Computed values

- ordered Mg<sub>0.5</sub>Zn<sub>0.5</sub>O [#26], Pt atom occupying a Mg lattice site, ordered alloy: r2SCAN with HSE06 band edges (remark: spin-orbit coupling matters here, and is left out; less sure for a partly filled d or f shell; a charge may not be stable; the host's gap may be too narrow) ε(-/2-) − E<sub>v</sub> 3.60 eV, E<sub>c</sub> − ε(-/2-) 0.26 eV
- gaseous OsBr2, name: osmium dibromide: binary-encounter-Bethe (BEB) theory on G0W0 levels//ωB97X-D3(BJ) (remark: not checked against measurements) Maxwellian EII rate coefficient at kT_e = 2 eV 5.4e-16 m³/s, Maxwellian EII rate coefficient at kT_e = 3 eV 4.2e-15 m³/s, Maxwellian EII rate coefficient at kT_e = 5 eV 2.5e-14 m³/s, Maxwellian EII rate coefficient at kT_e = 10 eV 1.2e-13 m³/s
- clean m-ZrO<sub>2</sub>(001), Cl atom (bonded to Zr of the surface) of reacted MoO2Cl2 (split into ClMoO2 (on O and Zr) and Cl (on Zr)), surface coverage 0.93 nm⁻²: HSE06 ΔSCF on r2SCAN+rVV10 geometries (remark: not checked against measurements; the surface is metastable, as it has a lower form; other products may be lower) Cl 2p3/2 core-level shift (CLS) from the line of Cl bound to Mo in gas-phase MoO<sub>2</sub>Cl<sub>2</sub> -3.35 eV
- gaseous quintet Ni(SiH2Cl)Cl3: ωB97X-D3(BJ) (remark: a species has a lower, rearranged form; a species is a high-lying quintet, not what would really form) magnitude of the dipole moment 2.33 D
- clean Cu(100), surface Cu atom (bonded to 8 Cu, and to N of the adsorbate; 0.1 Å above the adsorbate-free surface's top heavy atom; one of 4 alike) beside intact adsorbed NO, surface coverage 0.99 nm⁻²: r2SCAN ΔSCF on r2SCAN+rVV10 geometries Cu 2p3/2 BE (vs. E<sub>F</sub>, one-point calibration to experiment) 932.67 eV, Cu 2p3/2 binding energy shift relative to the substrate peak -0.13 eV, initial-state part of BE(Cu 2p3/2) − BE(substrate Cu 2p3/2) -0.15 eV, ΔBE_final(Cu 2p3/2) vs. substrate peak 0.02 eV
- amorphous In-Ga mixed oxide with a molar In-to-Ga ratio of 2:1, O atom (bonded to 4 In; 3.98 Å from the defect) at interstitial H (charge +1; as a hydroxyl; nearest metals In at 2.3 Å, In at 2.5 Å, In at 2.8 Å, In at 2.8 Å and In at 2.8 Å): DFT (r2SCAN) (remark: not checked against measurements; a learned potential made the glass; without the cell's charged background, about 0.2 eV higher per unit of positive charge; with the core hole its sign may differ) ΔE<sub>B</sub>(O 1s, initial state) with respect to the pristine-film O average -0.05 eV, initial-state O 1s core-level binding energy shift relative to the same atom in the defect-free structure -0.02 eV
- H at the Σ7 (321)[-111] symmetric tilt grain boundary in bcc W, solute coverage of one atom per 0.94 nm²: RPBE (remark: only its sign in r2SCAN was checked against measurements) Rice-Wang embrittlement energy per solute atom, signed negative for embrittlers and positive for cohesion enhancers, solute at its lowest-energy site on either fracture surface -0.95 eV
- ZnTe [F-43m], in shear on (111) along [-1-12], other stresses relaxed: HSE06 on r2SCAN geometries (remark: the same calculation in r2SCAN missed its lab check) theoretical shear strength estimated at the r2SCAN peak-stress strain 6.45 GPa
- amorphous In-Ga-Zn oxide (In:Ga:Zn = 4:1:1), O atom (bonded to 3 In; 3.67 Å from the defect) at interstitial H (charge -1; as H on metal; nearest metals Zn at 1.6 Å, In at 2.4 Å, Ga at 2.9 Å, In at 3.0 Å and In at 3.0 Å): HSE06 on r2SCAN geometries (remark: such values missed their lab check; a learned potential made the glass; usually not the lowest form at this charge) C_Q (e²qQ/h) of ¹⁷O 5.16 MHz
- the reaction Si3H8* → SiH3SiH2* + SiH3* on Co/Si-terminated CoSi(100) precovered with 3.4 CH2CHCH2 per nm², 1.17 nm² cell: harmonic transition-state theory on optB88-vdW//rev-vdW-DF2 (remark: the same calculation in rev-vdW-DF2 missed its lab check on clean surfaces' barriers; the barrier may be far too high, as the path may not begin at the reactant's lowest pose; the layer rearranges into a higher form than its reference, and a lower one may exist; a lower path, on which other bonds change too, may exist) log10 of the reactive sticking coefficient at 300 °C, neglecting site blocking by the layer -16.1
- near-interface Si dangling bond with three Si back-bonds at Al<sub>2</sub>O<sub>3</sub>/Si(001), 0.5 Å into the Si from interface 2, the lower (001) face of Si against Al2O3, total charge 0, reaction: among the atoms of Si-Cl + H2O, a step that breaks Si-Cl, Al-O and O-H and forms Si-O, Al-Cl and O-H: RPBE (remark: one path at one site in one model; the products have a lower arrangement; not checked against measurements) reaction energy -0.41 eV
- AlCp adsorbed on Al/Ru-terminated RuAl(110): optB88-vdW//rev-vdW-DF2 (remark: the same calculation in rev-vdW-DF2 missed its lab check on binding energies; an adsorbate's ring lies on the surface, and has nearly left its metal) harmonic Gibbs free energy of adsorption at 10 Pa and 200 °C -1.48 eV, harmonic Gibbs free energy of adsorption at 10 Pa and 300 °C -1.20 eV, harmonic Gibbs free energy of adsorption at 10 Pa and 400 °C -0.92 eV
- (101) surface of α-cristobalite SiO<sub>2</sub> with 4.9 Q³ silanols/nm², band of the Si-O stretch of OH bonded to Si (mixed with the motion of the slab's own bonds; 4 modes per cell) at the reacting site after the step O-HfCl3* + glycol → O-HfCl2(OCH2CH2OH)* + HCl (earlier: HfCl4 binds at O-H and loses Cl as HCl), 1.6 nm² surface cell: rev-vdW-DF2 (remark: the product may have lower forms) mean length of the bonds involved in the stretch 1.633 Å
- AlN, Zr atom occupying an Al lattice site paired with interstitial H, charge -1, spin 1/2, about Cs symmetry, nucleus: Al with 4 N at 1.85 to 1.91 Å, 3.06 Å from the atom with the most spin: hybrid DFT (HSE06) (remark: the isotropic part lacks core polarization) ²⁷Al isotropic hyperfine coupling constant 26.9 MHz, ²⁷Al dipolar hyperfine coupling b (A<sub>∥</sub> = a<sub>iso</sub> + 2b) 0.49 MHz
- scission of surface-bound Mo(C<sub>6</sub>H<sub>6</sub>)<sub>2</sub> into surface-bound Mo(C<sub>6</sub>H<sub>6</sub>) and C<sub>6</sub>H<sub>6</sub> on Mo(321) predosed with H to 10.8 atoms/nm², supercell area of 1.67 nm²: rev-vdW-DF2 (remark: this method missed its lab check on clean surfaces' barriers; no saddle, and the path may rise further) apparent activation energy along the proposed path, relative to the reactant in the gas phase -3.01 eV
- gas-phase silylation reaction Sn(CH<sub>3</sub>)<sub>4</sub> + Si<sub>2</sub>H<sub>6</sub> → Sn(SiH<sub>3</sub>)(CH<sub>3</sub>)<sub>3</sub> + SiH<sub>3</sub>CH<sub>3</sub>: CCSD(T)//ωB97X-D3(BJ) (remark: not checked against measurements) enthalpy change of the reaction at 298 K -33.5 kJ mol⁻¹
- ZnO:Ti (P63mc, [Ti] = 2.6×10²¹ cm⁻³, 6.25% of Zn sites), neutral dopants in periodic images, cell of undoped host at r2SCAN, C<sub>s</sub>, no SOC: DFT (r2SCAN) (remark: not checked against measurements; another form is close in energy, and other methods may prefer it) Fermi energy measured from the bottom of the conduction band for rigid filling of the undoped host bands with as many electrons 1.769 eV, rigid-band density of states at the Fermi level of the undoped host at the same electron concentration 3.3e+21 per eV per cm³
- ordered Hf<sub>0.5</sub>Zr<sub>0.5</sub>O<sub>2</sub> [#7], Si atom occupying a Hf lattice site paired with an O self-interstitial, polar orthorhombic phase, Hf and Zr in alternate (001) planes, charge -1, spin 1/2, about C1 symmetry, nucleus: Zr with 8 O at 2.10 to 2.39 Å, 2.14 Å from the atom with the most spin: hybrid DFT (HSE06) (remark: this charge is never the stable one; the isotropic part is numerically unsure by about 3 MHz; the isotropic part lacks core polarization) zirconium-91 principal hyperfine coupling (smallest in magnitude) 11.2 MHz, zirconium-91 principal hyperfine coupling (intermediate in magnitude) 12.1 MHz, zirconium-91 principal hyperfine coupling (largest in magnitude) 12.9 MHz
- p(2×2)-O on Ru(0001) at a quarter monolayer in hcp hollows, band of the Ru-O stretch of O bonded to Ru and W (one mode per cell) at the reacting site after the step WF6 → WF5* + F*, 1.0 nm² surface cell: r2SCAN+rVV10 (remark: not checked against measurements; the product may have lower forms) I<sub>IR</sub> per cell (E ⊥ surface) 3.5 km/mol
- reaction Ir(acac)3* → Ir(CH<sub>3</sub>C(O)CC(CH<sub>3</sub>)O)(acac)2* + H* on Ir(111) predosed with 15.5 Zn per nm², 1.61 nm² cell, acac: acetylacetonate: optB88-vdW//rev-vdW-DF2 (remark: the same calculation in rev-vdW-DF2 missed its lab check on clean surfaces' barriers; the barrier may be too high, as the path starts above the reactants' lowest state; it binds differently on the clean surface) change in apparent activation energy relative to the clean surface, both measured from the gas phase 3.38 eV
- the aqueous conversion of [Bi(C2HO4)(H2O)6]²⁺ (dodecahedral, singlet, ligand bound by 2 carboxyl O, protonated at carboxyl O) to [Bi(C2HO4)(H2O)7]²⁺ (dodecahedral, singlet, ligand bound by 1 carboxyl O, protonated at carboxyl O), balanced by liquid water; ligand, in any protonation state: oxalate: LC-ωPBE-D3(BJ)/SMD//B3LYP-D4 with no outer waters (remark: not checked against measurements) standard free energy change ΔG° at 25 °C 25.8 kJ mol⁻¹
- La-doped polar orthorhombic ZrO<sub>2</sub> (Pca2₁) with La on 6.25% of cation sites and charge-compensating vacancies on 1.56% of O sites, (111) film, -2% biaxial strain, Zr<sub>30</sub>La<sub>2</sub>O<sub>63</sub> SQS cell, homogeneous polarization switching via Pbcm with O crossing the cation planes: r2SCAN+rVV10 (remark: this method missed its lab check; real films switch at far lower fields) intrinsic coercive field from max. dE/dP along the path, forward switching 12.8 MV/cm, backward intrinsic coercive field (maximum-slope estimate from the switching path) 12.7 MV/cm
- C [#227], As-vacancy complex, M<sub>tot</sub> = 2 μ_B at q = +1, M<sub>tot</sub> = 1 μ_B at q = 0: DD-r2SCAN + one-dimensional multiphonon theory with HSE06 coupling (remark: the carrier changes its orbital on the way; other routes probably dominate; such values missed their lab check badly, and real capture can be far faster) hole capture cross section by direct multiphonon emission at 300 K for the defect in charge state 0 1.1e-17 cm²
- Li diffusion along the Σ5 (210)[001] symmetric tilt grain boundary in fcc Rh: DFT-PBEsol (remark: the same calculation in r2SCAN missed its lab check) Arrhenius activation energy for diffusion along [001], including any point-defect formation term 1.53 eV, Arrhenius activation energy for diffusion along [1-20], including any point-defect formation term 2.01 eV, activation energy difference relative to bulk diffusion, along the easiest direction -2.25 eV, activation energy in the easiest direction minus the bulk value, plus the segregation energy -2.59 eV
- V_O–S complex near the a-HfO<sub>2</sub>/a-In<sub>2</sub>O<sub>3</sub> interface, 2.0 Å from interface 1 on the amorphous HfO<sub>2</sub> side: TASK (remark: one site in one model; a metastable level in HSE06; includes a wider rearrangement of the stack; the same calculation in HSE06 missed its lab check) thermodynamic transition level ε(+6/+4) relative to the valence band maximum of amorphous In<sub>2</sub>O<sub>3</sub> 1.26 eV
- tetragonal SrTiO<sub>3</sub>, Cd atom occupying a Ti lattice site, total spin moment of 1 μB in the +1 charge state and 0 μB in the 0 charge state, with a metastable structure in the 0 charge state: DFT (r2SCAN) (remark: one charge would lose its carrier to a band; depends on the cell's size; may include a distortion of the host itself) ΔQ (+1/0) 2.94 amu^½ Å, largest single-atom relaxation between charge states +1 and 0 0.27 Å
- anatase TiO2 [I41/amd], K migration by the interstitial mechanism, path: the lowest for long-range travel, charge +1: DFT (r2SCAN) (remark: not checked against measurements) migration energy barrier 0.80 eV, volume of migration, defined as +∂E<sub>m</sub>/∂p 2.6 Å3, rate of change of the diffusion barrier with equibiaxial tensile strain in the (001) plane -101 meV/%, minimum strain derivative of the migration barrier over orientations, uniaxial stress along [100] (tensile strain positive) -211 meV/%, (∂E<sub>m</sub>/∂ε)_max over orientations, uniaxial stress along [100], tension positive 129 meV/%
- Ce-substituted ZrO<sub>2</sub> with the tetragonal P42/nmc structure and an Ce cation fraction of 6.25%, +2% biaxial strain relative to the polar phase's (001) plane, lowest-energy orientation for this phase, one Zr<sub>30</sub>Ce<sub>2</sub>O<sub>64</sub> SQS cell: DFT (r2SCAN) (remark: the same calculation in r2SCAN+rVV10 missed its lab check; the tetragonal cell is distorted, and is tetragonal only on average) energy above the polar Pca2_1 film -22.5 meV per formula unit
- a single N adatom on bare CoSi2(111), ending in a Si-Co-Si trilayer: rev-vdW-DF2 (remark: not checked against measurements) adsorption energy relative to the free atom (negative = bound) -4.926 eV
- Si [#227], cleavage through a sheet of interstitial Ni in the (111) plane, 1 Ni per 4 primitive in-plane unit cells (planar density 1.95 × 10¹⁴ cm⁻²), electrically neutral cell, fracture plane between layers initially 2.36 Å apart: DFT (r2SCAN) rigid separation energy in the large-separation limit 3.327 J/m^2
- interstitial K in amorphous Hf<sub>41</sub>Si<sub>11</sub>N<sub>48</sub>, largest-void insertion with ionic relaxation, mean of the per-site values: DFT (r2SCAN) (remark: a learned potential made the glass) Bader charge of K at its equilibrium site 0.68 e, volume enclosed by the zero-flux surfaces around K at its equilibrium site 15.0 Å3, local magnetic moment of K in the relaxed position 0 μ_B, relaxed NN distance around K 2.52 Å
- a regular Si-O bond near the interface of amorphous La2O3 on amorphous SiO2, 2.7 Å into the amorphous SiO2 from interface 1, total charge 0, reaction: among the atoms of Si-O + HF, a step that breaks La-F, La-O, La-O, La-O, La-F, O-Si and O-H and forms La-O, La-O, La-O, La-O, La-H, O-H and Si-F: DFT (r2SCAN) (remark: one path at one site in one model; may include a change elsewhere in the stack; not checked against measurements) reaction energy 0.55 eV